DFT results

According to GGA-PBEsol, ordered Sn$_{0.5}$Si$_{0.5}$O$_2$ in #4 (P = 2.5 GPa) has a longest Si–X distance (X = first-shell neighbor) of 1.707 Å and a volumetric strain of -18.04 %.

At the GGA-PBEsol level, Si$_2$GeO$_6$ in #21 (ε_[100] = +0.8%, uniaxial) shows a longest Si–X distance (X = first-shell neighbor) of 1.621 Å and a ⟨ε$_⊥$⟩ of -0.282 %.

At the GGA-PBE level, orthorhombic tridymite (silica) in #20 (ε_[100] = +1%, uniaxial) shows a longest Si–X distance (X = first-shell neighbor) of 1.627 Å.